According to DFT-HSE06, Os on Zr's site in monoclinic ZrO2 [P21/c] (charge -3, spin 1/2, about C1 symmetry, nucleus: Os with 4 O at 1.97 to 2.09 Å and 1 Zr at 2.64 Å, part of the defect and with the most spin) (remark: transition-metal guests' couplings missed their lab check; this charge is never the stable one; much of the isotropic part may be the PAW potential's error; the PAW potential made test molecules' isotropic parts too large; the orbital term is left out, and may be large; the isotropic part lacks core polarization; in a test radical the isotropic part was over 25% off the all-electron value) has an A<sub>iso</sub>(¹⁸⁹Os) of -288 MHz. At the PBEsol on HSE06 geometries level, substitutional Os on the In site in bixbyite indium oxide [No. 206] (charge +3, spin 1, on the In site with 6 O at a mean 2.19 Å, about C2 symmetry, nucleus: Os with 6 O at 1.85 to 2.08 Å, part of the defect and with the most spin) (remark: transition-metal guests' couplings missed their lab check; much of the isotropic part may be the PAW potential's error; the PAW potential made test molecules' isotropic parts too large; the orbital term is left out, and may be large; the isotropic part lacks core polarization) shows an A<sub>iso</sub>(¹⁸⁹Os) of -170 MHz.